Simulation summary

CaAu5GaGe (Imm2)
functional: SevenNet-0 (machine-learned potential)
remark: doubtful: the cell and its end members may not have kept one structure
alloy formation enthalpy from the Immm parent compounds CaAu<sub>5</sub>Ga<sub>2</sub> and CaAu<sub>5</sub>Ge<sub>2</sub>: -1.093 meV atom⁻¹